Task: estimate the r2SCAN+rVV10 result for ZnPrSbO(103) surface (P4/nmm) (remark: may be polar).
Answer: surface energy 0.92 J m-2

Task: estimate the r2SCAN+rVV10 result for the (130) surface of CdSbP (C2) (remark: may be polar).
Answer: surface energy 0.63 J m-2

Q: What does r2SCAN+rVV10 give for SbTe₅(111) surface (P2/m)?
A: The surface energy is 0.30 J m-2.

Q: What does r2SCAN meta-GGA give for Be₇HgMg₈Te₁₆(114) surface (I4̄)?
A: The surface energy is 0.35 J m-2.

Q: What does r2SCAN meta-GGA give for the (001) surface of HfTa11Si24 (C2)?
A: The surface energy is 2.23 J m-2.

Q: What does r2SCAN+rVV10 give for Al₅Mg(112̄1) surface (P6/mmm) (remark: perhaps lowered by a distortion)?
A: The surface energy is 0.79 J m-2.

Task: estimate the r2SCAN meta-GGA result for Cu₅Ge₂Se₇(201̄) surface (C2).
Answer: surface energy 0.44 J m-2

Task: estimate the r2SCAN meta-GGA result for NiW(011) surface (P2₁/m) (spin-restricted).
Answer: surface energy 3.09 J m-2